{"compound": "Cu substituting for Ga, with H added, near the a-SiO2/a-InGaZnO4 interface", "system": "2.8 Å into the amorphous InGaZnO4 from interface 1", "method": "r2SCAN", "remark": "one site in one model; includes a wider rearrangement of the stack; not checked against measurements", "binding energy (positive if bound) relative to interstitial H 6.0 Å into the amorphous InGaZnO4, Fermi level at mid-gap of amorphous InGaZnO4 [eV]": 0.30, "H dissociation energy to interstitial H 6.0 Å into a-InGaZnO4, EF at the CBM of a-InGaZnO4 [eV]": 0.30}